CH₃CH₂OH adsorbed on Ru(0001) precovered with 0.6 cymene per nm², 1.59 nm² cell, cymene: p-cymene; rev-vdW-DF2; d(O_ads–Ru_surf), shortest: 2.30 Å; d_max(C-H) within the adsorbate: 1.11 Å; length of the C–C bond in the adsorbed state: 1.51 Å; intra-adsorbate C–O bond length: 1.46 Å; intra-adsorbate O–H bond length: 0.99 Å